Computed values

An In atom (bonded to 6 O; 3.26 Å from the defect) at interstitial H (charge -1; as H on metal; nearest metals Zn at 1.7 Å, Zn at 1.7 Å, Ga at 2.6 Å, Ga at 3.1 Å and In at 3.3 Å) in amorphous In-Ga-Zn oxide (In:Ga:Zn = 1:4:1) was studied in r²SCAN (remark: not checked against measurements; a learned potential made the glass; usually not the lowest form at this charge; without the cell's charged background, about 0.2 eV higher per unit of positive charge; with the core hole its sign may differ), where its initial-state In 1s binding-energy shift (relative to its element's mean in the defect-free film) equals -0.62 eV and its initial-state In 1s binding-energy shift (relative to the same atom without the defect) equals -0.07 eV. A Re interstitial defect (Re<sub>i</sub>) in molybdenum mononitride (MoN) (Pnma) was studied in RPBE on r²SCAN geometries (remark: not checked against measurements; the perfect host can distort, which makes this less sure), where its solution energy (against bulk Re) equals 7.61 eV. an In vacancy near the interface of pseudomorphic In0.5Ga0.5As on InP(001) (2.2 Å into the In0.5Ga0.5As from interface 1, at a site bonded to 4 As) was studied in r²SCAN (remark: one site in one model; a nearby site is lower; a lower state of another sort isn't counted; a broken-symmetry spin state; the same calculation in HSE06 missed its lab check), where its effective correlation energy U (charge -2) equals 0.28 eV. Within HSE, an In atom (bonded to 5 O at 2.08 to 2.19 Å; 2.7 Å from the defect's centre; 3.5 Å into the amorphous In2O3 from the interface) at interstitial H (charge +1; 2.1 Å into the amorphous In2O3 from the interface) in a stack of a-HfO<sub>2</sub> on a-In<sub>2</sub>O<sub>3</sub> (remark: one small model of the interface) is found to have an intrinsic-atomic-orbital (IAO) charge of In (ground state) of 1.24 e. Within harmonic transition-state theory on rev-vdW-DF2, the reaction Ir(EtCp)(chd)* → Ir(cyclo[C(CHCH3)CHCHCHCH])(chd)* + H* on Ir(111) precovered with 5.6 NH per nm² (1.61 nm² cell, chd: 1,3-cyclohexadiene) (remark: this method missed its lab check on clean surfaces' barriers; the layer rearranges into a lower form than its reference; the barrier may be too high, as the path starts above the reactants' lowest state; counts from the reactant's rearranged layer; the top may be too high, as its layer is in a higher form than the reactant's; the search may have missed a lower arrangement of the layer; may be too fast, as any rise to the separated fragments isn't counted) is found to have a log10 of the forward rate constant in s⁻¹ (200 °C) of -1.0, a log10 of the forward rate constant in s⁻¹ (300 °C) of 1.3 and a log10 of the forward rate constant in s⁻¹ (400 °C) of 3.0. The reaction YH2* + F* + H2(g) → YH3* + HF(g) at a top Y atom (originally bonded to 3 O and 3 F) on fluorinated (111) surface of cubic bixbyite Y<sub>2</sub>O<sub>3</sub>, 3.1 F atoms/nm² (1.94 nm² supercell) was studied in r²SCAN+rVV10 (remark: not checked against measurements), where its reaction energy of the ligand's uptake equals 2.48 eV. the formation of AlI<sub>2</sub>* and I* from AlI<sub>3</sub>* on the Al/Co-terminated CoAl(110) slab with Al preadsorbed at an areal density of 14.3 nm⁻² (supercell area of 0.91 nm²) was studied in harmonic transition-state theory on r²SCAN+rVV10//rev-vdW-DF2 (remark: the same calculation in rev-vdW-DF2 missed its lab check on clean surfaces' barriers; the slab's lower magnetic state isn't used; may be too fast, as any rise to the separated fragments isn't counted), where its log10 of the forward rate constant in s⁻¹ (200 °C) equals 11.5, its log10 of the forward rate constant in s⁻¹ (300 °C) equals 11.7, its log10 of the forward rate constant in s⁻¹ (400 °C) equals 11.8 and its log10 of the reaction probability per collision from the gas (300 °C) equals 0.0. Within RPBE on r²SCAN geometries, Be diffusing by the vacancy mechanism in Mo<sub>3</sub>Al (Pm-3n) (Be substituting for Mo together with an Mo vacancy as the initial state, whose lowest-energy solute-vacancy complex places Be on an Al site) (remark: not checked against measurements; the host rearranges differently round the pair and the lone vacancy) is found to have a solute-vacancy binding energy (positive if they attract) of 0.66 eV. Within GGA-PBEsol, the band of the C-C stretch of CH bonded to two C and Ru (mixed with the bend of CH bonded to two C and Ru; the higher in wavenumber of 2 such; 2 modes per cell) at the reacting site before the step O-Ru(C5H5)* + H2O + H2O → O-Ru(OH)* + CpH + H2O (earlier: RuCp2 binds at O-H and loses Cp as CpH) on α-cristobalite SiO<sub>2</sub>(101) with a single-silanol density of 4.9 nm⁻² (1.6 nm² surface cell) is found to have a mean length of the stretching bonds of 1.440 Å. The reaction Zr-O + NH3 → Zr-NH2 + H-O of one molecule with one Zr-O bond in amorphous ZrSiO4 (at one 2.24 Å bond picked as typical, with the attacked Zr bonded to 6 O, and the leaving O to 1 Si and 2 Zr at angles of 106° and 129° to the bond, in the product) was studied in r²SCAN+rVV10 (remark: a learned potential made the glass; other bonds change too; the attacked bond doesn't fully break), where its distance from the attacked Zr to the leaving O equals 2.49 Å, its distance from the attacked Zr to the molecule's N equals 2.32 Å, its distance from the molecule's N to the transferred H equals 3.33 Å and its distance from the leaving O to the transferred H equals 1.01 Å. Within harmonic transition-state theory on rev-vdW-DF2, Ru(CO)<sub>5</sub>* → Ru(CO)<sub>4</sub>* + CO* on NH-precovered Ru(0001) (7.5 NH/nm²) (supercell area of 1.59 nm²) (remark: this method missed its lab check on clean surfaces' barriers; the layer has a lower arrangement that the search missed; any barrier to entering the layer is left out; may be too fast, as any rise to the separated fragments isn't counted) is found to have a log10 of the reaction probability per collision from the gas (300 °C, if the layer doesn't block it) of 0.0. α-In<sub>2</sub>Se<sub>3</sub>-type Ga<sub>2</sub>Se<sub>2</sub>Te QL, atomic order Se-Ga-Se-Ga-Te (bottom first) (polar starting point (bottom metal in tetrahedra, top metal in octahedra), relaxed) was studied in r²SCAN (remark: not checked against measurements; another form is lower than the polar one), where its valence band maximum relative to the vacuum above equals -5.264 eV and its conduction band minimum relative to the vacuum above equals -4.957 eV. O on N's site next to O on N's site in wurtzite AlN (P63mc) (charge -1, spin 1/2, about C1 symmetry, nucleus: Al with 1 O at 1.80 Å, 2 N at 1.90 to 1.91 Å and 1 Al at 2.54 Å, 2.9 Å from the atom with the most spin) was studied in PBEsol on HSE06 geometries (remark: this charge is never the stable one; the isotropic part lacks core polarization), where its isotropic ²⁷Al hyperfine coupling a equals 177 MHz and its axial ²⁷Al hyperfine coupling b (A∥ = a + 2b) equals 20.0 MHz. gaseous Bi(NMe2)3 (name: tris(dimethylamido)bismuth) was studied in binary-encounter-Bethe (BEB) theory on G0W0 levels//ωB97X-D3(BJ) (remark: this method missed its lab check), where its peak total electron-impact ionization cross section equals 31.9 Å². the gas-phase dissociative electron attachment e⁻ + Co(CO)(NO)(thf) → Co(CO)(thf) + NO⁻ (thf: tetrahydrofuran) was studied in B2GP-PLYP-D3(BJ)//ωB97X-D3(BJ) (remark: not checked against measurements; spin-contaminated; an electronic state is unsure), where its thermochemical threshold energy at 0 K equals 1.47 eV. Within DD-PBE0 on HSE06 geometries, a Sr-on-Zr substitution (Sr<sub>Zr</sub>) in baddeleyite (zirconium(IV) oxide) (charge -1, spin 1/2, about C1 symmetry, nucleus: Zr with 7 O at 1.98 to 2.34 Å, 2.11 Å from the atom with the most spin) (remark: this charge is never the stable one) is found to have a quadrupole coupling eQVzz/h of ⁹¹Zr of -42.5 MHz and a net spin on the atom (in its Voronoi cell) of -0.013 electrons.